DFT results

Formula & Space group & Theory & Result \\
\hline
HgGa2Te2 & R-3m & r2SCAN, over all directions & electron effective mass m* 0.25 mₑ \\
Ba4O6Zr & R-3c, rhombohedral & r²SCAN & bulk modulus 83 GPa \\